Simulation summary

Crystal, System, Functional, Remark, Result
amorphous In-Ga-Zn-O (In:Ga:Zn = 10:1:1), "O atom (bonded to 3 In and 1 Ga; 3.21 Å from the defect) at interstitial H (charge +1; as a hydroxyl; nearest metals In at 2.6 Å, In at 2.7 Å, In at 2.7 Å, Ga at 2.9 Å and In at 3.0 Å)", LAK on r2SCAN geometries, such values missed their lab check; a learned potential made the glass, oxygen-17 quadrupolar coupling C_Q -2.19 MHz
a-In-Zn-O (cation ratio In:Zn = 1:2), "O atom (bonded to 4 Zn at 1.95 to 2.03 Å), sample 2, generated by quenching, no defect introduced", DFT-r2SCAN, such values missed their lab check; a learned potential made the glass, oxygen-17 quadrupolar coupling C_Q 2.39 MHz; asymmetry parameter of the nuclear quadrupole interaction 0.44
amorphous In-Ga-Zn-O (In:Ga:Zn = 4:2:3), "O atom (bonded to 2 In, 1 Ga and 1 Zn; 3.72 Å from the defect) at an O vacancy holding two H (charge 0; as two H on metals; the missing O was bonded to 4 In; nearest metals In at 2.1 Å, In at 2.2 Å, In at 2.6 Å, In at 2.6 Å and In at 3.3 Å)", HSE06 on r2SCAN geometries, such values missed their lab check; a learned potential made the glass, oxygen-17 quadrupolar coupling C_Q 3.42 MHz
amorphous In-Ga-Zn-O (In:Ga:Zn = 3:1:1), "O atom (neighbours Ga at 1.92 Å (which has 4 O), Zn at 1.99 Å (4 O), In at 2.15 Å (5 O), In at 2.48 Å (6 O); 2.55 Å from the defect) at an O vacancy (charge 0; the missing O was bonded to 2 In, 1 Ga and 1 Zn; nearest metals In at 1.4 Å, Ga at 1.7 Å, Zn at 2.5 Å, In at 2.5 Å and In at 3.7 Å)", DFT-r2SCAN, such values missed their lab check; a learned potential made the glass, oxygen-17 quadrupolar coupling C_Q 2.79 MHz; asymmetry parameter of the nuclear quadrupole interaction 0.68
amorphous InGaZnO₄, "O atom (bonded to 2 In, 1 Ga and 1 Zn; 2.96 Å from the defect) at an O vacancy holding one H (charge -1; as H on metal; the missing O was bonded to 1 In, 1 Ga and 1 Zn; nearest metals Ga at 1.8 Å, Zn at 2.1 Å, In at 2.6 Å, Zn at 2.7 Å and Zn at 3.3 Å)", HSE06 on r2SCAN geometries, "such values missed their lab check; a learned potential made the glass; it may ionize in a larger cell; metals trap two of the electrons, and in HSE06 such forms are almost never as stable as charge +1; includes a lasting rearrangement of the glass", oxygen-17 quadrupolar coupling C_Q 3.34 MHz
amorphous In-Ga-Zn-O (In:Ga:Zn = 2:3:1), "O atom (bonded to 2 Ga and 2 Zn at 1.90 to 2.15 Å), sample 2, generated by quenching, no defect introduced", HSE06 on r2SCAN geometries, such values missed their lab check; a learned potential made the glass, oxygen-17 quadrupolar coupling C_Q -2.39 MHz
amorphous In-Ga-Zn-O (In:Ga:Zn = 3:1:2), "O atom (bonded to 1 In and 3 Ga at 1.95 to 2.26 Å), sample 2, generated by quenching, no defect introduced", r2SCAN with semicore states, such values missed their lab check; a learned potential made the glass, oxygen-17 quadrupolar coupling C_Q 1.69 MHz
amorphous In-Ga-Zn-O (In:Ga:Zn = 2:1:3), "O atom (bonded to 2 In and 1 Zn; 3.14 Å from the defect) at an O vacancy (charge 0; the missing O was bonded to 2 In and 1 Zn; nearest metals Zn at 1.7 Å, In at 1.9 Å, In at 2.1 Å, In at 3.3 Å and Zn at 3.5 Å)", DFT-r2SCAN, such values missed their lab check; a learned potential made the glass; it may ionize in a larger cell, oxygen-17 quadrupolar coupling C_Q 4.32 MHz; asymmetry parameter of the nuclear quadrupole interaction 0.54